α-cristobalite SiO2(101) with a single-silanol density of 4.9 nm⁻², reaction O-SiH2(NEt2)* + H → O-SiH2(NEtCHMe)* + H2 (hydrogen abstraction by a radical; following O-H* + SiH2(NEt2)2 → O-SiH2(NEt2)* + HNEt2; the grafted Si is bonded to one O of the surface), 1.63 nm² surface cell | HSE06-D3(BJ)//r2SCAN+rVV10 | calculated E_LUMO − E_HOMO of the thin slab before the step (surface states counted): 6.03 eV | highest occupied level of the slab relative to the vacuum level before the reaction: -6.90 eV | E_LUMO − E_vac of the slab before reaction: -0.88 eV | calculated thin-slab Eg at the TS including surface states: 3.09 eV | calculated gap between the highest occupied and lowest unoccupied levels of the reacted thin slab (surface states included, any gaseous product removed): 3.10 eV | post-reaction HOMO level of the slab relative to E_vac (any gaseous by-product removed): -4.32 eV
Si(100)-(2×1):H with one H per dimer atom, etch step (*Si)2(*SiH)SiF + HF(g) → (*Si)2SiF2 + *SiH2 (HF breaking the Si-Si dimer bond; doped with As; As in place of a subsurface Si, two bonds from the site), 1.18 nm² supercell | r2SCAN+rVV10 (remark: a state is metallic, and so sensitive to the k-mesh; its k-points omit Γ, so the gap may be too wide) | calculated thin-slab energy gap before the reaction step, taking surface states into account: 0.00 eV | calculated Eg of the thin slab at the TS, surface states included: 0.00 eV
β-Si3N4(0001) with 6.0 NH2 and 6.0 NH per nm², reaction N-SiH2I* + H → N-SiHI* + H2 (hydrogen abstraction by a radical; following N-H* + SiH2I2 → N-SiH2I* + HI; the grafted Si is bonded to one NH of the surface), 1.50 nm² cell | HSE06-D3(BJ)//r2SCAN+rVV10 | calculated E_LUMO − E_HOMO of the thin slab before the step (surface states counted): 4.44 eV | highest occupied level of the slab relative to the vacuum level before the reaction: -5.41 eV | E_LUMO − E_vac of the slab before reaction: -0.97 eV | calculated gap between the highest occupied and lowest unoccupied levels of the reacted thin slab (surface states included, any gaseous product removed): 2.47 eV | post-reaction HOMO level of the slab relative to E_vac (any gaseous by-product removed): -5.30 eV | vacuum-aligned lowest empty level of the slab after reaction and purge of any gaseous product: -2.83 eV
OH/H-terminated Si0.5Ge0.5(100) (OH on Si and H on Ge in each dimer, alternating sides of the row), etch step (*Ge)(*GeH)(*Si)Si(OH) + HCl(g) → (*Ge)(*GeH)(*Si)SiCl + H2O(g) (HCl replacing OH), attack on the 1.66 Å bond of Si, initial distances to O, Si, Ge and Ge of 1.66, 2.36, 2.40 and 2.47 Å respectively, 1.22 nm² slab cell | HSE06-D3(BJ)//r2SCAN+rVV10 (remark: its k-points omit Γ, so the gap may be too wide; one random arrangement of the alloy) | calculated thin-slab energy gap before the reaction step, taking surface states into account: 1.89 eV | highest occupied level of the slab relative to the vacuum level before reaction: -4.99 eV | vacuum-aligned LUMO level of the starting slab: -3.10 eV | calculated Eg of the thin slab at the TS, surface states included: 1.88 eV | calculated post-step slab gap (thin slab, incl. surface states, free of gaseous products): 1.91 eV | E_HOMO of the reacted slab (E_vac = 0, any gas product removed): -5.20 eV
amorphous Si2N2O with NH2, OH and NH surface densities of 1.7, 3.4 and 3.4 nm⁻², respectively, etch step (*NH)2(*O)SiF + HCl(g) → (*NH)(*O)SiClF + *NH2 (HCl breaking the Si-N back bond), cleaving the 1.71 Å bond of the Si initially bound to F, O, N and N at 1.59, 1.64, 1.69 and 1.71 Å, respectively, 1.18 nm² slab cell | HSE06-D3(BJ)//r2SCAN+rVV10 (remark: one patch of a glass that a learned potential made; one site of one small amorphous model; the surface is metastable, as it has a lower form) | calculated thin-slab energy gap before the reaction step, taking surface states into account: 5.19 eV | highest occupied level of the slab relative to the vacuum level before reaction: -6.20 eV | vacuum-aligned LUMO level of the starting slab: -1.01 eV